DFT results

* Rb3NaPa2Te6 in C2/m: r2SCAN+rVV10 electron mass (along a) 15 m_e, electron mass (normal to the ab plane) 21 m_e, electron mass (along b) 22 m_e
* KTlBeF6 in P2_1/m: r2SCAN electron mass (along b) 0.62 m_e, electron mass (at 7° from the normal to the ab plane) 1.1 m_e, electron mass (at 7° from a) 1.2 m_e
* silicon(II) sulfide in Cmc2_1: r2SCAN+rVV10 electron mass (along c) 0.14 m_e, electron mass (along a) 0.58 m_e, electron mass (along b) 2.7 m_e
* C8H6N6NiZn in C2/c: r2SCAN+rVV10 electron mass (at 19° from [101]) 2.0 m_e, electron mass (at 17° from [10−1]) 2.2 m_e, electron mass (along b) 2.8 m_e